Within PBEsol, the Sn-decorated (11-24)[1-100] symmetric tilt grain boundary in hcp Ru (1.55 solute atoms per nm²) (remark: the same calculation in r2SCAN missed its lab check) is found to have a segregation energy from its most stable site in bulk Ru (negative if bound) (most stable site) of -1.18 eV.